Simulation summary

Q: What does LDA give for a (001)-oriented surface of rock-salt lead telluride (Fm-3m) (16.1 Å slab)?
A: The VBM depth below vacuum is 4.75 eV.
As measured, PbTe (Fm-3m) has an ionisation energy of 4.9 eV (photoemission threshold).

Task: estimate the r²SCAN+rVV10 result for a two-dimensional crystal of InS (indium monosulfide) (P6_3/mmc) (N = 2 layers).
Answer: VBM depth below vacuum 6.37 eV

Q: What does HSE06+D3(BJ) give for a (100)-oriented surface of AgP2 (silver diphosphide) (P2_1/c) (11.3 Å slab)?
A: The VBM depth below vacuum is 4.36 eV.

Q: What does PBEsol give for the (100) surface of Sc3Al2N5 (C2/m) (13.2 Å film)?
A: The VBM depth below vacuum is 4.05 eV.

Q: What does PBEsol give for a (110)-oriented surface of thallium arsenide TlAs (F-43m) (13.5 Å slab)?
A: The VBM depth below vacuum is 4.58 eV.

Q: What does r²SCAN give for a (010)-oriented surface of gallium aluminum arsenide GaAl4As5 (Cm) (4.0 Å slab)?
A: The VBM depth below vacuum is 5.85 eV.

Task: estimate the r²SCAN result for a (010)-oriented surface of strontium phosphide Sr3P4 (Fdd2) (8.6 Å slab).
Answer: VBM depth below vacuum 3.25 eV

Task: estimate the LDA result for a two-dimensional crystal of Sb4Se3Te3 (C2/m) (N = 2 layers).
Answer: VBM depth below vacuum 4.93 eV